Calculated properties

| Formula | Space group | Theory | net spin moment [μ_B/atom] |
|---|---|---|---|
| BO3Y | #221 | DFT-r2SCAN | 0.0 |
| Ca3CuOsO6 | R-3c | DFT-r2SCAN | 0.0 |